Computed values

InZn2Th2 in No. 65 by r2SCAN meta-GGA -> shortest Zn–Zn distance 2.66 Å, nearest-neighbour bond length d(Zn–In) 2.91 Å, nearest-neighbour bond length d(Th–Zn) 3.09 Å
Rh3Co in No. 221 by r2SCAN meta-GGA -> principal EFG component Vzz at the Co site 0.00 ×10²¹ V/m², principal EFG component Vzz at the Rh site 0.91 ×10²¹ V/m², asymmetry parameter of the electric field gradient at Rh 0.00
In4Rh2Zr5 in No. 55 by r2SCAN meta-GGA -> number of electrons in occupied 5p states per In atom 2.3, In 5p-band center vs. EF (occupied states) -2.83 eV
C16H16O4S in No. 2 by r2SCAN+rVV10 shifted to the HSE06 gap -> refractive index at 589 nm for light polarized at 5° to a 1.59, n(589 nm) at 35° from c 2.09, n(589 nm) at 26° from the b axis 2.64
C18H10Cl2CuN4 in No. 2 by r2SCAN+rVV10 -> nearest-neighbour bond length d(C–H) 1.08 Å, nearest-neighbour bond length d(C–N) 1.32 Å, shortest C–C distance 1.37 Å, nearest-neighbour bond length d(Cu–N) 2.01 Å, nearest-neighbour bond length d(Cu–Cl) 2.24 Å
Na4CuO3 in Cc by r2SCAN meta-GGA -> local magnetic moment on Cu 0.57 μ_B
Zn2Au4Ag in No. 139 by r2SCAN meta-GGA -> avg. Bader charge (Ag) 0.12 e, avg. Bader charge (Au) -0.34 e, avg. Bader charge (Zn) 0.62 e
Co2LaSb2 in No. 139 by r2SCAN meta-GGA -> average QTAIM atomic volume of La 22.8 Å^3, average QTAIM atomic volume of Co 14.9 Å^3, average QTAIM atomic volume of Sb 25.1 Å^3
Ga2FeMg6 in No. 189 by r2SCAN meta-GGA -> average QTAIM atomic volume of Mg 7.7 Å^3, average QTAIM atomic volume of Fe 45.6 Å^3, average QTAIM atomic volume of Ga 39.5 Å^3
Zn6Ni5 in No. 71 by r2SCAN meta-GGA -> resistivity × MFP, worst axis 14.3 ×10⁻¹⁶ Ω m²
In2BaGe2 in No. 164 by r2SCAN meta-GGA -> mean ε2 over 800–2500 nm (interband only, no Drude term) 10
Cu2PdHf in No. 59 by r2SCAN meta-GGA -> ħω_p (intraband, unscreened) 4.26 eV, minimum unscreened ħω_p over polarizations 3.60 eV, lowest volume plasmon energy Ep 13.81 eV, percentage of solar radiation absorbed by an opaque slab 46 %, light transmittance τv of a 10 nm layer 28 %, hyperbolic bandwidth 0.00 eV
UCaCsI6 in No. 163 by r2SCAN+U -> principal EFG component Vzz at the Cs site -2.22 ×10²¹ V/m², asymmetry parameter of the electric field gradient at Cs 0.00, magnitude of the Cs quadrupole coupling constant 0.184 MHz, highest-frequency Cs NQR line 0.039 MHz, principal EFG component Vzz at the Ca site -0.177 ×10²¹ V/m², asymmetry parameter of the electric field gradient at Ca 0.00
PtLaGeO in No. 129 by r2SCAN meta-GGA -> plasma frequency ωp 4.22 eV, RMS Fermi velocity 6.66 ×10⁵ m/s, product of resistivity and mean free path 18.4 ×10⁻¹⁶ Ω m², min. plasma freq. 0.43 eV, maximum plasma frequency 5.15 eV, product of resistivity and electron mean free path along the most favourable axis 12.3 ×10⁻¹⁶ Ω m²
LaSrON in No. 123 by r2SCAN meta-GGA -> principal EFG component Vzz at the N site 1.45 ×10²¹ V/m², asymmetry parameter of the electric field gradient at N 0.00, magnitude of the N quadrupole coupling constant 0.716 MHz, highest-frequency N NQR line 0.537 MHz
C10H10Br2O2 in No. 9 by r2SCAN + spin-orbit coupling -> magnitude of the valence-band spin splitting 5 meV, spin-splitting coefficient αVB 0.10 eV Å, SOC-induced conduction-band spin splitting 0.00 meV